Calculated properties

* thallium iodide (space group Fm3̄m): r2SCAN shifted to the HSE06 gap+SOC α at 589 nm (direct transitions only) 0.00 per μm, η_max of an ideal 0.5 μm thick solar cell (direct transitions only) 17.3 %